DFT results

Cd3SeTe2 (space group Imm2); DFT (PBE); ρ_calc: 5.467 g cm⁻³; mean NN distance: 2.750 Å; lattice constant a: 4.587 Å; unit-cell edge length b: 13.75 Å; c-axis lattice parameter: 6.465 Å; mean Cd-site bond distance (CN = 4): 2.807 Å